Compound; Space group; Case; Method; Ideal strength in tension [GPa]; Critical tensile strain εc at peak stress [%]
Ta2Te; P4/nmm, #129; along: 0 0 1; r2SCAN+D4; 1.9; 8
BaPr2NiO5; Immm; along: 1 0 0; DFT-r2SCAN; 20.6; 20